Simulation summary

1. Y3ThIrBr5 (space group Cm): r²SCAN+rVV10 ρ 5.91 g cm⁻³, energy relative to competing phases 39 meV per atom, cohesive energy per atom 5.10 eV/atom, D(E_F) 0.53 per eV per atom
2. CsLiO (cesium lithium oxide) (space group I4/mmm): r²SCAN+U V/N 24.2 Å³/atom
3. Zr₃Nb₂Si₃B (space group P6₃/mcm): DFT-r2SCAN ρ 6.28 g cm⁻³, energy relative to competing phases 38 meV per atom, cohesive energy per atom 6.46 eV/atom, D(E_F) 0.29 per eV per atom
4. MoSBr (space group F-43m): r²SCAN+rVV10 electron density-of-states effective mass 1.581 m_e, electron effective mass in the lightest direction 0.78 m_e, effective electron mass m_n* in the direction of largest mass 0.777 m_e, splitting between the lowest and next conduction bands at the conduction band minimum 0.86 eV, hole density-of-states effective mass 30.864 m_e, smallest principal effective mass of holes 12.809 m_e
5. La₂Sn intermetallic (space group I4/mcm): r²SCAN+rVV10 V/N 34.5 Å³/atom
6. CaIrP (calcium iridium phosphide) (space group P2₁3): PBEsol with the coupling to phonons electronic specific heat coefficient γ 1.81 mJ/(mol K²)
7. Rb2HgO2 (space group I4/mmm): a calculation of effective masses (r²SCAN on HSE06's structure, without spin-orbit coupling) smallest principal effective mass of holes 3.05 m_e, highest hole effective mass in any crystal direction 8.33 m_e, energy separation to the next band at the valence band maximum 0.00 eV, minimum CB to CB+1 separation ΔE_min around the CBM 1.66 eV, minimum splitting between the top two valence bands near the VBM 0.00 eV
8. LuCuS₂ (lutetium copper sulfide) (space group R3m): DFT-r2SCAN (remark: without LO-TO splitting) ω_max(Γ) 358 cm⁻¹
9. TiFe (space group Pm-3m): DFT-r2SCAN lowest principal value of ρ_e-ph at 300 K from the r2SCAN functional 6.61 micro-ohm cm, ρ_max/ρ_min over crystal directions in r2SCAN 1, phonon-limited resistivity at 77 K from the Ziman formula (r2SCAN) 0.54 micro-ohm cm, r2SCAN relative temperature coefficient of the electron-phonon resistivity, d(ln ρ)/dT, at 300 K 0.41 % per K, Drude relaxation time at 300 K (r2SCAN) 53.7 fs, ħω_p (r²SCAN) 3.71 eV
10. LiPt2 (space group Fd-3m): DFT-r2SCAN theoretical band gap 0.00 eV
11. RbNa₂Nb₃O₉ (rubidium sodium niobium oxide) (space group P3c1): DFT-HSE06 theoretical minimum direct energy gap 3.89 eV
12. Na₂MgF₄ (sodium magnesium fluoride) (space group I4/mmm): DFT-r2SCAN electronic dielectric permittivity ε_el (r2SCAN meta-GGA) 1.82
13. KAgMgTe₂ (potassium silver magnesium telluride) (space group P2/m): r²SCAN+rVV10 magnetic moment 0.00 μ_B/atom
14. OsBe₂ intermetallic (space group Fd-3m): DFT-PBEsol formation energy -0.26 eV/atom
15. sodium metaborate (space group Cmc2₁): DFT-r2SCAN highest Γ-point phonon frequency without LO–TO splitting 1528 cm⁻¹, wavenumber of the most intense Raman band above 50 cm⁻¹ 1528 cm⁻¹, Raman scattering efficiency of the strongest peak above 50 cm⁻¹ 14.9 10⁻⁹ per cm and steradian, Raman efficiency summed over all non-longitudinal modes above 50 cm⁻¹ 50.4 10⁻⁹ per cm and steradian, integrated intensity of the strongest Raman peak relative to the total above 50 cm⁻¹ (LO modes excluded) 30 %
16. half-Heusler YNiSb: r²SCAN+rVV10 electron density-of-states effective mass 2.75 m_e, electron effective mass in the lightest direction 0.68 m_e, effective electron mass m_n* in the direction of largest mass 0.68 m_e, splitting between the lowest and next conduction bands at the conduction band minimum 2.41 eV, hole density-of-states effective mass 1.01 m_e, smallest principal effective mass of holes 0.32 m_e